## ZnAl$_{2}$SeTe$_{3}$ (P1)
PET-OMat-S (machine-learned potential) results
ΔH$_{f}$: -0.6 eV atom⁻¹

## Ir$_{2}$PtNiAl$_{4}$ (P4mm), (110)-oriented surface, 6.2 Å thick
hybrid DFT (HSE06) results
mean density of states in a window of roughly ±0.2 eV centred on E$_{F}$: 0.391 states/eV per atom

## NbW$_{3}$S$_{6}$Se$_{2}$ (Imm2), Bi substitutional on Se, on 1 of 4 sublattice sites
BEEF-vdW results
remark: doubtful: it includes the strain energy of another functional's geometry
energy of substitution: 2.1 eV

## Zr2TiS3Se3 (Cm), sheet, 1 layer
rVV10 results
cleavage energy: 0.4 J/m^2

## Rh4Pt5 (I4/mmm), (100) surface, 8.2 Å film
DFT (r2SCAN) results
WF: 4.8 eV

## In2Al3PAs4 (I-4m2)
optPBE-vdW results
theoretical largest spacing between adjacent energy levels near the Fermi level: 0.992 eV
theoretical energy of the lowest unoccupied state relative to the highest occupied state: 0.992 eV

## KLiS (P4/nmm), (100)-oriented surface, 8.5 Å thick
TM results
valence band maximum below the vacuum level: 4.0 eV

## CaLaYAg (P4mm), (110)-oriented surface, 10.2 Å thick
r2SCAN+D3(BJ)-ATM results
WF: 2.9 eV

## Co$_{4}$Pd$_{3}$Ni$_{3}$ (P3m1), Zn substitutional on Pd (site 3 of 3), doped with 11.1% zinc
DFT (r2SCAN) results
mean density of states in a window of roughly ±0.4 eV centred on E$_{F}$: 0.968 states/eV per atom
spin polarization near the Fermi level: -68.91 %
largest local magnetic moment (spin contribution): 2.095 Bohr magnetons

## HfTi$_{2}$NbN$_{4}$ (P4mm), neutral Ti antisite on the Nb site, 32-atom supercell, referenced to the pure elements
DFT (r2SCAN) results
E$_{f}$: -1.6 eV

## Bi$_{4}$SeS (P$\bar{3}$m1)
vdW-DF3-opt1 results
mean density of states in a window of roughly ±0.4 eV centred on E$_{F}$: 0.500 states/eV per atom

## Hf$_{7}$ZrFe$_{2}$Ni$_{2}$As$_{4}$ (Cm)
hybrid DFT (HSE06) results
theoretical VBM–CBM gap: 0.0 eV

## YRh$_{4}$Ga$_{2}$Al (R$\bar{3}$m), (10$\bar{1}$0)-oriented surface, 3.7 Å thick
HSE12s results
theoretical VBM–CBM gap: 0.0 eV

## V$_{3}$Mo$_{2}$Ru (Cmmm), (010)-oriented surface, 19.2 Å thick
DFT-PBEsol results
surface energy: 3.0 J/m^2

## YPd$_{2}$Sn (P6$_{3}$/mmc)
optB88-vdW results
mean density of states in a window of roughly ±0.4 eV centred on E$_{F}$: 0.514 states/eV per atom

## MnAu4Zn3 (P4/mmm)
DFT (r2SCAN) results
remark: not the ground state
cell length a: 3.165 Å
c-axis lattice parameter: 12.68 Å
volumetric mass density: 13.58 g/cm³
mean nearest-neighbour distance: 2.733 Å
average distance from Mn to its 8 nearest neighbors: 2.779 Å

## Ta2NbIn2Se6 (C2), Pb substituting for Ta, 1 in 6
DFT (r2SCAN) results
cell length a: 10.71 Å
lattice constant b: 6.180 Å
average nearest-neighbor distance at the 6-coordinate dopant site: 2.876 Å

## TlHSnF$_{6}$ (P1), Nb substitutional on Sn, on 1 of 4 sublattice sites
DFT-PBEsol results
energy of substitution: -2.4 eV

## In$_{4}$Al$_{3}$As$_{6}$Sb (Cm)
HISS results
theoretical largest spacing between adjacent energy levels near the Fermi level: 1.163 eV
theoretical energy of the lowest unoccupied state relative to the highest occupied state: 1.163 eV

## Au4Sn2Sb (P21/m)
OFR2 results
mean density of states in a window of roughly ±0.4 eV centred on E$_{F}$: 0.421 states/eV per atom

## Sc$_{2}$ZrO (P6$_{3}$/mmc), (11$\bar{2}$0)-oriented surface, 6.3 Å thick
DFT (r2SCAN) results
mean density of states in a window of roughly ±0.2 eV centred on E$_{F}$: 0.937 states/eV per atom

## Mg$_{4}$MnNi$_{7}$ (C222$_{1}$), middle pair
DFT (LDA) results
remark: doubtful
spin polarization near the Fermi level: -1.87 %
total spin moment per cell: 6.273 Bohr magnetons

## LaBiO$_{4}$ (C2/c), (001)-oriented surface, 8.3 Å thick
DFT (r2SCAN) results
surface energy: 1.0 J/m^2

## Ti$_{8}$C$_{5}$ (R$\bar{3}$m), Ga substitutional on Ti (3-fold site), on 1 of 16 sublattice sites
BEEF-vdW results
mean density of states in a window of roughly ±0.4 eV centred on E$_{F}$: 0.499 states/eV per atom

## anti-ThCr2Si2-type La$_{2}$BiO$_{2}$, H substitutional on O, on 1 of 10 sublattice sites
DFT (r2SCAN) results
cell length a: 4.082 Å
c-axis lattice parameter: 13.98 Å
average nearest-neighbor distance at the 4-coordinate dopant site: 2.483 Å
relative change in volume per atom: -1.551 %

## YIrZn (P31m), neutral Y interstitial, 27-atom host supercell
TM results
remark: doubtful: a label or description may not fit the structure that was computed
mean density of states in a window of roughly ±0.4 eV centred on E$_{F}$: 0.543 states/eV per atom

## La$_{3}$Ru$_{2}$Cu$_{4}$ (C2/m), (001)-oriented surface, 8.0 Å thick
MACE-MPA-0 (machine-learned potential) results
surface energy: 0.9 J/m^2

## TiRhPtAu (I-4m2), Ga substituting for Au, 1 in 8
hybrid DFT (HSE06) results
mean density of states in a window of roughly ±0.4 eV centred on E$_{F}$: 0.350 states/eV per atom

## IrAg$_{2}$Zn$_{5}$ (C2/m), neutral Zn antisite on the Ag site, 32-atom host supercell
DFT-PBEsol results
mean density of states in a window of roughly ±0.4 eV centred on E$_{F}$: 0.286 states/eV per atom

## La2YSb2 (P4/mbm)
vdW-DF-cx results
mean density of states in a window of roughly ±0.4 eV centred on E$_{F}$: 0.920 states/eV per atom

## V2GaC (P63/mmc), Nb substituting for Ga, 1 in 8
hybrid DFT (HSE06) results
energy of substitution: 0.5 eV

## Sr$_{2}$Ag$_{2}$In (C2/c), (100)-oriented surface, 10.2 Å thick
hybrid DFT (HSE06) results
remark: doubtful: it includes the strain energy of another functional's geometry
surface energy: 0.5 J/m^2